compound	space group	functional	result
B2FeHV2	No. 127	r²SCAN	density ρ 6.18 g cm⁻³; crystal binding energy relative to isolated atoms 5.31 eV/atom; Fermi-level density of states 0.373 per eV per atom
defect chalcopyrite HgGa2Se4	I-4	r²SCAN	net spin moment 0.00 μB per atom